interstitial O near the interface of monoclinic ZrO2(001) on amorphous SiO2, 2.4 Å into the monoclinic ZrO2 from interface 1, bonded to 1 O at charge +2, bonded to 1 Si + 1 Zr at charge -2 | TASK (remark: one site in one model; shallow levels aren't counted; includes a wider rearrangement of the stack; the defect moves or rebonds away from this site; its depth differs with its charge) | stable charge with the Fermi level at the VBM of monoclinic ZrO2 2 e | stable charge with the Fermi level at the CBM of monoclinic ZrO2 -2 e